Simulation summary

Calculations on a neutral v$_\text{Sc}$ center (site 1 of 4) in Sc$_{4}$GaAl$_{2}$N$_{7}$ (Cm) (28 atoms per supercell, pure elements as reference) with MACE-MPA-0+D3(BJ) (machine-learned potential) yield a defect formation enthalpy ΔH$_{f}$ of 7.99 eV.